Computed values

1. Ag2Au2As3PO8 (Pm): optB88-vdW (remark: doubtful: it includes the strain energy of another functional's geometry) formation energy referenced to the Pm phases of AgAuP$_{2}$O$_{4}$ and AgAuAs$_{2}$O$_{4}$ 3.633 meV atom⁻¹